tetragonal Hf2MnIr (110) (space group No. 123), thickness t = 9.0 Å
functional: PBEsol
γ_surf: 2.35 J m-2

cubic ordered SrTa0.5Nb0.5O3 (space group No. 225)
functional: SevenNet-l3i5 (machine-learned potential)
Voigt–Reuss–Hill shear modulus: 65.58 GPa
Young's modulus (Voigt–Reuss–Hill average): 174.3 GPa
C11: 332.8 GPa
C12: 88.77 GPa
C44: 42.12 GPa
maximum zone-centre phonon frequency ω_max of the modelled cell: 705.6 cm⁻¹

InAs, Ti substitutional on In (TiIn), on 1 of 16 sublattice sites
functional: PET-OMat-S (machine-learned potential)
energy of substitution: 0.04 eV

PdCuBr6 (space group C2/m), sheet, 1 layer
functional: r²SCAN+D3(BJ)
ionization potential (IP): 6.55 eV

CuMoO4-III (001), thickness t = 17.4 Å
functional: r2SCAN
remark: not the ground state; doubtful: two programs disagree under PBEsol
net spin moment: 0.17 μB/atom

orthorhombic PdAg2 (001) (space group No. 62), thickness t = 18.1 Å
functional: WC
computed VBM–CBM gap: 0.00 eV

monoclinic SbTe5 (space group No. 10), neutral Te vacancy defect (VTe) (next to 6 Te), antimony-rich, 48 atoms/cell
functional: PET-MAD-S 1.6 (machine-learned potential)
E_f: 0.98 eV

monoclinic Ba2CuAgNi2F12 (space group No. 5)
functional: PET-OMat-S+D3(BJ) (machine-learned potential)
mean atomic volume: 16.2 Å3/atom

ErTiGe, (001) surface slab, approx. thickness 8 Å, Y instead of the outermost Er
functional: PBEsol
vacuum work function: 2.83 eV

monoclinic Lu4PdAuCu2 (space group No. 6)
functional: r2SCAN
bulk modulus B: 91 GPa

rhombohedral GaAl2B2As5 (11-20) (space group No. 160), thickness t = 5.6 Å
functional: rev-vdW-DF2
vacuum work function: 5.02 eV

hexagonal Ta2NbVN4 (space group No. 187), B substitutional on N (B(N)) (next to 3 Ta and 3 V), on 1 of 16 sublattice sites
functional: r2SCAN
lattice parameter along the a axis: 2.917 Å
unit-cell edge length c: 11.27 Å
⟨d_NN⟩ (dopant site, 6-fold coordination): 2.185 Å
volumetric strain based on volume per atom: 0.975 %

tetragonal CrFe2Pt9 (space group No. 123)
functional: PBEsol+DMFT
maximum dynamically screened moment of a d shell in the paramagnetic state: 3.370 Bohr magnetons
max. d-shell μ_inst: 3.651 Bohr magnetons

hexagonal BaPtZn (space group No. 194), neutral Zn vacancy defect (VZn), 24-atom host supercell
functional: r²SCAN+SOC
remark: doubtful
near-Fermi-level density of states (DOS, window half-width ≈ 0.4 eV): 0.402 states/eV per atom

monoclinic ordered Cd0.5Zn0.5Te (space group No. 5), Ag substitutional on Cd (AgCd) (site 2 of 3), on 1 of 9 sublattice sites
functional: BLYP
remark: doubtful: it includes the strain energy of another functional's geometry
energy of substitution: 1.15 eV

rhombohedral Pt2PdGe4 (11-20) (space group No. 166), thickness t = 7.9 Å
functional: r2SCAN
vacuum work function: 4.77 eV